Calculated properties

Zr4CuGe (I422); DFT-r2SCAN; g(EF) 1.22 per eV per atom
Ni5Pt2Sb (Fmmm); DFT-r2SCAN; g(EF) 1.16 per eV per atom
Hf6ZrIn (Amm2); DFT-r2SCAN; g(EF) 0.81 per eV per atom
HgTl (Pm-3m); DFT-r2SCAN; g(EF) 0.53 per eV per atom
Sr2Cu15Ga2 (R-3m); DFT-r2SCAN; g(EF) 0.40 per eV per atom
NiPt6Zn (P4/mmm); DFT-r2SCAN; g(EF) 1.10 per eV per atom
Ba2Pd3PtIn4 (P-4m2); DFT-r2SCAN; g(EF) 0.53 per eV per atom
Co6Sn4B (P63/mmc); DFT-r2SCAN; g(EF) 0.37 per eV per atom
Ti3ZnN (P63/mmc); DFT-r2SCAN; g(EF) 0.30 per eV per atom
Hf2Mo3Si (P63/mmc); DFT-r2SCAN; g(EF) 0.70 per eV per atom
HfFeP (P-62m); DFT-r2SCAN; g(EF) 0.28 per eV per atom
RuSn (Pm-3m); DFT-r2SCAN; g(EF) 0.17 per eV per atom
La2Pd3Si2 (C2/m); DFT-r2SCAN; g(EF) 0.51 per eV per atom
Nb3Ni4As4 (Pm); DFT-r2SCAN; g(EF) 0.57 per eV per atom
Y2Ru2Ga2C (C2/m); DFT-r2SCAN; g(EF) 0.38 per eV per atom
Ca12Pd6Bi (Im-3); DFT-r2SCAN; g(EF) 0.51 per eV per atom
Ta5V5Ga6 (Pm); DFT-r2SCAN; g(EF) 0.70 per eV per atom
Zr5Ti (Amm2); DFT-r2SCAN; g(EF) 0.80 per eV per atom
Ho6CoTe2 (P-62m); r2SCAN+rVV10; g(EF) 0.82 per eV per atom
UCoB4 (Pbam); DFT-r2SCAN; g(EF) 0.36 per eV per atom
SrMg3Ir (P4/nmm); DFT-r2SCAN; g(EF) 0.47 per eV per atom
Nb4MoS10 (R3m); r2SCAN+rVV10; g(EF) 0.44 per eV per atom
WNi4Pt (F-43m); DFT-r2SCAN; g(EF) 0.72 per eV per atom
LaYZn2Ga2 (P-3m1); DFT-r2SCAN; g(EF) 0.45 per eV per atom
CrNi2Rh (P4/mmm); DFT-r2SCAN; g(EF) 1.20 per eV per atom
La4MgZn (P4/mmm); DFT-r2SCAN; g(EF) 0.66 per eV per atom
Zr5TaSi4 (P4/m); DFT-r2SCAN; g(EF) 0.58 per eV per atom
Ni5Pt6Al (C2/m); DFT-r2SCAN; g(EF) 0.74 per eV per atom
Ba2PdPt3 (R-3m); DFT-r2SCAN; g(EF) 0.30 per eV per atom
Na3Pb2NpSe6 (C2/m); r2SCAN+rVV10; g(EF) 0.32 per eV per atom
VNiRuPt (Pmmm); DFT-r2SCAN; g(EF) 0.61 per eV per atom
Y2Pt3GaGe4 (P-4m2); DFT-r2SCAN; g(EF) 0.24 per eV per atom